formula & space group & system & functional & remark & result \\
\hline
non-crystalline In-Ga oxide of metal composition In:Ga = 2:1 & - & In atom (bonded to 6 O; 3.91 Å from the defect) at interstitial H (charge +1; as a hydroxyl; nearest metals In at 2.5 Å, In at 2.6 Å, Ga at 2.6 Å, In at 3.0 Å and In at 3.3 Å) & LAK on r²SCAN geometries & such values missed their lab check, which had only other elements; a learned potential made the glass & ¹¹⁵In quadrupolar coupling constant C_Q 385 MHz \\
missing O atom with H added, near the boundary of amorphous Al₂O₃ on amorphous SiO₂ & - & z = 2.6 Å into amorphous Al₂O₃, with z = 0 at interface 1 & HISS & one site in one model; includes a wider rearrangement of the stack; an unsure charge correction; not checked against measurements & E_bind of H (isolated-atom reference, positive = stable against loss of the atom), same charge -1 with and without the atom 3.84 eV; dissociation energy for release of a free H atom, EF = E_CBM of a-Al₂O₃ 2.71 eV \\
non-polar orthorhombic (Pbcn) HfO2 with N on 3.12% of the anion sites and compensating vacancies on 1.56% of the O sites & - & in its most stable orientation for a coherent match to the (111) plane of the polar polymorph under +2% biaxial strain, Hf₃₂O₆₁N₂ supercell & DFT (PBEsol) & not checked against measurements & shortest edge length of the pseudo-cubic unit cell 5.008 Å; middle pseudocubic lattice parameter 5.184 Å; maximum pseudocubic lattice parameter 5.504 Å \\
theta-Al₂O₃ & No. 12 & pair made of magnesium incorporated on the aluminum sublattice and fluorine incorporated on the oxygen sublattice, charge -1, spin 1/2, on the O site with 3 Al at a mean 1.83 Å and the Al site with 6 O at a mean 1.93 Å, about C1 symmetry, nucleus: Al with 3 O at 1.77 to 1.80 Å and 1 F at 1.89 Å, with the most spin & hybrid DFT (HSE06) & this charge is never the stable one; the isotropic part lacks core polarization & ²⁷Al principal hyperfine constant Aii (smallest in magnitude) 582 MHz; principal ²⁷Al hyperfine coupling of second-largest magnitude 583 MHz; principal ²⁷Al hyperfine coupling of largest magnitude 662 MHz \\
amorphous In-Ga-Zn oxide (In:Ga:Zn = 3:1:2) & - & In atom (bonded to 6 O; 3.88 Å from the defect) at an O vacancy holding two H (charge +2; as one H on metal and a hydroxyl; the missing O was bonded to 1 In and 2 Zn; nearest metals Zn at 1.9 Å, Zn at 2.0 Å, In at 2.1 Å, In at 3.3 Å and Ga at 3.4 Å) & HSE06 on r²SCAN geometries & such values missed their lab check, which had only other elements; a learned potential made the glass & ¹¹⁵In quadrupolar coupling constant C_Q -119 MHz \\
uncovered (110) face of molybdenum & - & band of the rock of CH3 bonded to Si (mixed with the rock of CH3 bonded to Mo and Si; the lower in wavenumber of 2 such; one mode per cell) at the reacting site after the step SiHMe3 → SiMe3* + H*, 1.1 nm² surface cell & rev-vdW-DF2 & not checked against measurements; the product may have lower forms & IR band intensity per simulation cell (electric field along the surface normal) 0.4 km/mol \\
the aqueous equilibrium [Fe(H2O)6]³⁺ + C4H13N3 ⇌ [Fe(C4H14N3)(OH)(H2O)3]³⁺ + 2 H2O & - & ligand, in any protonation state: diethylenetriamine & r²SCAN-D4/SMD//B3LYP-D4 with 12 explicit outer waters & the same calculation in ωB97M-V/SMD missed its lab check; the method's mean absolute error on like measurements is 2.9 log units & log K for binding at 25 °C 14.8 \\
thermal ALD of W on W(110) using WOF₄ and SiH₄ & - & doses: 10 Pa for 2 s then 100 Pa for 10 s, with 5 s purges & a mean-field microkinetic model on optB88-vdW//rev-vdW-DF2 (worse than guessing on published processes) & this model missed its lab check; some by-products' volatility is assumed; saturation is unsure, as dense layers rebuild the surface; near this end, the outcome rests on a by-product's vapour pressure, which is very unsure & T_low of the atomic layer deposition window, scanned from 50 to 400 °C 225 °C \\
Pt(CH₂CHCH₂)₂ + HI → Pt(CH₂CHCH₂)I + CH₃CHCH₂ (gas-phase protonolysis) & - & - & PW6B95-D3(BJ)//ωB97X-D3(BJ) & the same calculation in ωB97M-V missed its lab check on transition metals' reaction enthalpies & ΔH of reaction at 298 K -59.9 kJ mol⁻¹ \\
the reaction Co(acac)2* → Co(acac)* + acac* on Al/Co-terminated CoAl(110) & - & acac: acetylacetonate & r²SCAN+rVV10//rev-vdW-DF2 & the same calculation in rev-vdW-DF2 missed its lab check; the energy of spin polarization is rev-vdW-DF2's; the program warned about an electronic state; may be bound too weakly, as this method favours another spin; the slab's lower magnetic state isn't used & ETS − EIS, with the adsorbed reactant as initial state 1.67 eV \\
RuO(OH)F₃ + H₂O → RuO(OH)₂F₂ + HF (gas-phase protonolysis) & - & - & ωB97M-V//ωB97X-D3(BJ) & this method missed its lab check on activation energies & enthalpy barrier at 298 K with respect to the free reactants on the singlet potential energy surface 7.5 kJ mol⁻¹ \\
silicon-rich amorphous SiN:H network in which H makes up 13% of the atoms (Si₅₂N₅₆H₁₆ cell) & - & reaction Si-N + HCl → Si-Cl + H-N of one molecule with one Si-N bond, at one 1.73 Å bond picked as typical, with the attacked Si bonded to 1 H, 2 N and 1 Si, and the leaving N to 3 Si at angles of 108° and 127° to the bond & PBE0-D3(BJ) on r²SCAN+rVV10 geometries & not checked against measurements; the glass is a bond-switching model & encounter complex energy relative to the infinitely separated molecule and glass -0.50 eV \\